With PET-OMat-S (machine-learned potential), we obtain for ScInN₂ [R3m, No. 160] (uniaxial [112̄0] strain of +2.25%) a volume per atom of 15.5 Å³/atom.